First-principles data

formula, space group, system, method, a-axis length [Å], c-axis lattice parameter [Å], mean dopant-site bond length (CN = 6) [Å], per-atom volume change ΔV/V_0 [%]
YScN2, P-3m1, "C substituting for N (next to 6 Y), 1 in 24", DFT (r2SCAN), 3.329, 16.34, 2.432, 0.483